compound & system & functional & remark & minimum N(molecule)–W(surface) distance [Å] & percentage elongation of the most stretched Si-N bond of the adsorbate [%] & net QTAIM (Bader) charge of the adsorbed species [e] \\
\hline
bare tetragonal W2N(001), of the β-Mo2N type & (dimethylamino)trimethylsilane adsorbed, in-plane cell area 1.46 nm² & r2SCAN+rVV10 & the slab has a lower form & 2.36 & 5 & -0.07 \\